Computed values

r²SCAN+SOC gives a neutral vacant nitrogen site (Va_N) (next to 3 Hf and 3 Zr) in HfZr2TaN4 (P3m1) (vs. pure elements, 32 atoms/cell) (remark: doubtful: it includes the strain energy of another functional's geometry) a defect formation energy of 3.61 eV.